First-principles data

strained Si:As (N_As = 6×10¹⁴ cm⁻³, ε = +0.1%) by effective-mass theory with HSE06 parameters and dopant level => binding energy 34.9 meV, rms radius 3.12 nm
InP with 1×10¹⁵ cm⁻³ Cd at +0.6% strain by VASP (r²SCAN) => binding energy 42.1 meV, rms radius 2.42 nm
GaP with 1.2×10¹⁶ cm⁻³ Mg at +0.44% strain by VASP (r²SCAN) => binding energy 46.1 meV, rms radius 2.45 nm, freeze-out temperature 115 K
Si with 1×10¹³ cm⁻³ B at −0.31% strain by VASP (PBEsol) => binding energy 37.3 meV, rms radius 2.93 nm, freeze-out temperature 43.7 K
Si:Ga ([Ga] = 3×10¹³ cm⁻³, strain ε = +0.52%) by effective-mass theory with HSE06 parameters and dopant level => binding energy 43.1 meV
Mg-doped InP (1×10¹³ cm⁻³) under +0.39% strain by VASP (r²SCAN) => binding energy 33.6 meV, rms radius 2.99 nm, freeze-out temperature 40.2 K
Ge-doped GaAs (4×10¹³ cm⁻³) under +0.15% strain by VASP (PBEsol) => binding energy 27.1 meV, rms radius 3.94 nm
Si-doped GaAs (1×10¹³ cm⁻³) under +0.44% strain by VASP (r²SCAN) => binding energy 24.0 meV, rms radius 3.97 nm, freeze-out temperature 31.9 K